Computed values

| crystal | symmetry | theory | remark | result |
|---|---|---|---|---|
| Pb4CdS4Se | R3m | r2SCAN | - | ΔE$_{f}$ -0.7 eV atom⁻¹ |
| Al$_{4}$GaN$_{2}$As$_{3}$ | I$\bar{4}$m2, tetragonal | r²SCAN+D3(BJ) | - | ΔE$_{f}$ -0.6 eV atom⁻¹ |
| Ir2Co2PtAl5 | C2/m | PET-OMat-S (machine-learned potential) | - | atomic volume 13 Å³ per atom |
| Ag$_{5}$ZnLa$_{4}$ | Amm2, orthorhombic | PBEsol+D3(BJ) | doubtful: it includes the strain energy of another functional's geometry | ΔE$_{f}$ -0.2 eV atom⁻¹ |